Computed values

Compound; Symmetry; System; Theory; Remark; Result
InAl3As4; Pmm2; -; HISS; -; atomic volume 23.8 A^3/atom
Cd3MgSeTe3; R3m; +3.6% shear strain between [11-20] and [0001]; HSE06 hybrid DFT; -; computed VBM–CBM gap 1.62 eV
CrGaNb2O8; C2/m; -; PBEsol+U; doubtful; effective mass of electrons 3.13 m_0
Be2CuScTe4; I-42m; -; DFT (PBEsol); -; "lowest optical-branch frequency at the BZ center (negative for an imaginary mode) 60.23 cm⁻¹; mean electronic dielectric constant ε_∞ 9.525; directionally averaged long-wavelength refractive index 3.086"